[HSE06 ΔSCF on r2SCAN+rVV10 geometries] hydroxylated monoclinic HfO₂(1̄11) surface (2.3 terminal OH/nm², 2.3 bridging OH/nm²), surface Hf atom (bonded to 6 O, and to Cl of the adsorbate; 1.9 Å below the adsorbate-free surface's top heavy atom; one of 2 alike) beside intact adsorbed WCl6, adsorbed at a surface density of 0.76 × 10¹⁴ per cm² (remark: its lab check passed, but had no case like this; at best metastable, as a reacted form is lower; a bond of the surface opens; less sure for a transition metal in a compound): Hf 4f7/2 core-level shift with respect to the substrate line = 0.12 eV